crystal & space group & case & functional & remark & E_form [eV] \\
\hline
MoTaS3Se & P3m1 & Se_Mo[0], supercell size: 24 atoms, reference: pure elements & PET-OMat-S (machine-learned potential) & doubtful: it includes the strain energy of another functional's geometry & 5.46 \\
Hf2CoCu & P4/mmm & neutral Hf vacancy, 32-atom cell, from the pure elements & PET-OMat-S (machine-learned potential) & - & 1.85 \\
CdZnSn2O6 & R3 & neutral Sn vacancy (site 2 of 2), 40-atom cell, from the pure elements & DFT (LDA) & doubtful: it includes the strain energy of another functional's geometry & 10.36 \\
InLi & Pm-3m & Vac_Li[0], 32-atom supercell, Li-rich conditions & DFT (LDA) & doubtful: it includes the strain energy of another functional's geometry & 1.00 \\
Ga3AsSb2 & P3m1 & Vac_As[0], supercell size: 24 atoms, reference: pure elements & PET-OMAD-S (machine-learned potential) & - & 2.49 \\
Al2AsSb & P-4m2 & neutral H interstitial, 32-atom cell, from the pure elements & DFT-PBEsol & - & 1.60 \\
Al3CuPt & P3m1 & Cu_Pt[0], supercell size: 30 atoms, reference: pure elements & DFT-PBE & - & 2.19 \\
MoWP2Cl2 & P3m1 & Vac_Cl[0] (next to 3 W), (0001) biaxial strain ε = +2.25%, 24-atom cell, relative to the pure elements & PBE+D3(BJ) & - & 2.91 \\
Zr3GeO8 & I-42m & Vac_Zr[0] (8-fold site), supercell size: 24 atoms, reference: pure elements & DFT-PBEsol & doubtful: it includes the strain energy of another functional's geometry & 17.08 \\
Re2N & P63/mmc & N_i[0], 24-atom supercell, N-rich conditions & DFT-r2SCAN & doubtful: it includes the strain energy of another functional's geometry & 2.98 \\
SnSi2O6 & C2 & Vac_Sn[0], supercell size: 36 atoms, reference: pure elements & DFT-PBE & doubtful: it includes the strain energy of another functional's geometry & 11.41 \\
SnGe3Si2N8 & Imm2 & Sn_Si[0], supercell size: 28 atoms, reference: pure elements & DFT (LDA) & doubtful: it includes the strain energy of another functional's geometry & 3.47 \\
maldonite (BiAu2) & - & Bi_Au[0], 24-atom supercell, Bi-rich conditions & rSCAN & doubtful: it includes the strain energy of another functional's geometry & 1.44 \\
TiSiN2O & Cc & Vac_O[0], supercell size: 30 atoms, reference: pure elements & SCAN & doubtful: it includes the strain energy of another functional's geometry & 5.99 \\
AlGa2As3 & P3m1 & Vac_As[0] (next to 1 Al and 3 Ga), supercell size: 24 atoms, reference: pure elements & SCAN & doubtful: it includes the strain energy of another functional's geometry & 3.66 \\
fcc Ir & Fm-3m & neutral O interstitial, 27-atom cell, from the pure elements & DFT-PBEsol & - & 3.16 \\
Ga2S2Se & Cc & Ga_i[0], supercell size: 30 atoms, reference: pure elements & PET-OMat-S (machine-learned potential) & - & 1.36 \\
WNbS4 & P-6m2 & Vac_S[0] (next to 3 Nb), supercell size: 24 atoms, reference: pure elements & vdW-DF-cx & doubtful: it includes the strain energy of another functional's geometry & 2.85 \\
marcasite-type RuSb2 & - & Vac_Sb[0], biaxially strained by -2.4% in the (001) plane, supercell of 24 atoms, antimony-rich & DFT-PBEsol & doubtful: it includes the strain energy of another functional's geometry & 3.39 \\
TiAl2MgO6 & P-3m1 & Vac_O[0] (next to 1 Al), supercell size: 40 atoms, reference: pure elements & DFT-PBEsol & - & 5.38 \\
ordered W0.5Mo0.5Te2 & Pmma & Vac_Te[0] (next to 2 Mo and 1 W), supercell size: 24 atoms, reference: pure elements & optB88-vdW & - & 3.01 \\
Zr3Ti2N5 & R-3m & neutral N interstitial, 40-atom cell, from the pure elements & WC & doubtful: it includes the strain energy of another functional's geometry & 2.83 \\
WMoSeTe3 & P3m1 & neutral Te vacancy (site 1 of 3), 24-atom cell, from the pure elements & DFT-PBE & doubtful: it includes the strain energy of another functional's geometry & 2.08 \\
Hf2LaKO6 & I-42m & La_Hf[0], supercell size: 40 atoms, reference: pure elements & DFT-r2SCAN & - & 5.43 \\